| Compound | Space group | System | Functional | Result |
|---|---|---|---|---|
| Mg2Cu3Ag | R-3m, rhombohedral | neutral Mg vacancy, 24-atom cell | DFT-LDA | near-Fermi-level density of states (DOS, window half-width ≈ 0.4 eV) 0.348 states/eV per atom |
| (001)-oriented γ-TaNO surface | - | 12.8 Å film | DFT (PBE) | ionization potential (IP) 6.1 eV |